Co atom dissolved interstitially in amorphous Nb<sub>2</sub>O<sub>5</sub>, charge +2, mean over cells' lowest sites; r2SCAN (remark: this method missed its lab check; a learned potential made the glass); distance from Co to its nearest atom: 1.97 Å